1. CaLa2ZrO6 in P21: DFT (r2SCAN) average volume per atom 15.0 Å³ per atom
2. Al3Si in Pm-3m, cubic: DFT (r2SCAN) average volume per atom 15.3 Å³ per atom
3. Ta2CoAu in P4/nmm, tetragonal: DFT (r2SCAN) average volume per atom 16.1 Å³ per atom
4. SbSiTe3 in R-3, rhombohedral: r2SCAN+D4 average volume per atom 32.8 Å³ per atom
5. Ac4Ti3O12 in R-3, rhombohedral: DFT (r2SCAN) average volume per atom 13.0 Å³ per atom
6. ordered Cd0.8Zn0.2Te in R3m, rhombohedral: HSE06+D3 average volume per atom 32.3 Å³ per atom
7. TaSi2N4 in P-6m2: DFT (r2SCAN) average volume per atom 11.7 Å³ per atom
8. K3TlNbO3F3 in Aem2: r2SCAN+rVV10 average volume per atom 16.9 Å³ per atom
9. SrY3Si4 in P-1: r2SCAN+rVV10 average volume per atom 22.8 Å³ per atom
10. Na3Ti8B18 in R-3m, rhombohedral: r2SCAN+rVV10 average volume per atom 10.0 Å³ per atom
11. OsSbS in Pbca, orthorhombic: r2SCAN+rVV10 average volume per atom 18.2 Å³ per atom
12. CaBiZnVO6 in Ama2, orthorhombic: DFT (r2SCAN) average volume per atom 14.7 Å³ per atom
13. Ra3Pb6Te2Se7 in P-31m, trigonal: r2SCAN+rVV10 average volume per atom 33.5 Å³ per atom
14. Ge4Se7F2 in C2, monoclinic: r2SCAN+rVV10 average volume per atom 26.1 Å³ per atom
15. Lu2VN2S2 in I41/acd, tetragonal: DFT (r2SCAN) average volume per atom 14.9 Å³ per atom
16. ZnTiN2 in P3m1: DFT (r2SCAN) average volume per atom 10.6 Å³ per atom
17. YTh2N2 in P-3m1: DFT (r2SCAN) average volume per atom 19.9 Å³ per atom
18. HgCrO4 in Cmcm: r2SCAN+U average volume per atom 15.0 Å³ per atom
19. Nb3SbSe6 in P6322, hexagonal: r2SCAN+rVV10 average volume per atom 22.7 Å³ per atom
20. Sr5Ce2O8 in Cmcm, orthorhombic: DFT (r2SCAN) average volume per atom 17.0 Å³ per atom
21. La3Ru4Ge4 in I4/mmm: DFT (r2SCAN) average volume per atom 20.6 Å³ per atom
22. Ni13Ir8B8 in Fm-3m, cubic: DFT (r2SCAN) average volume per atom 10.4 Å³ per atom
23. MnFe2Sb2(PO4)6 in R-3, rhombohedral: r2SCAN+U average volume per atom 12.6 Å³ per atom
24. η-carbide-type Ti4Ir2O: DFT (r2SCAN) average volume per atom 14.0 Å³ per atom